Calculated properties

DFT (r2SCAN) predicts that LiY2AuO2Te2 (space group P-4m2) (+0.8% [100] uniaxial strain) has a minimum optical phonon frequency ω_min at the Γ point (imaginary modes negative) of 29.48 1/cm.